Simulation summary

Formula & System & Theory & Remark & Average ionization potential of the two surfaces [eV] \\
\hline
slab model of the tetragonal Hf$_{0.5}$Zr$_{0.5}$O$_2$ (001) surface (P42/nmc, free-standing, 6 cation layers) & hkl relative to a 3.6 Å × 3.6 Å × 5.2 Å cell, alternating Hf and Zr cation planes, each surface covered with 2 NH$_3$ per 26 Å² cell & r2SCAN+rVV10 & not checked against measurements; it may have no barrier to the lower form; sensitive to the arrangement of H; only metastable; the k-mesh can miss a band edge & 4.39 \\